Computed values

orthorhombic Sr₂Ni₃RuGe₄ (C222) / HSEsol (remark: doubtful: the cell and its end members may not have kept one structure) / energy relative to the composition-weighted average of SrRu₂Ge₂ and SrNi₂Ge₂ in their I4/mmm forms -8.524 meV per atom
Sr2NiRu3Ge4 (C222) / SOGGA (remark: doubtful: the cell and its end members may not have kept one structure) / energy relative to the composition-weighted average of SrRu₂Ge₂ and SrNi₂Ge₂ in their I4/mmm forms -10.20 meV per atom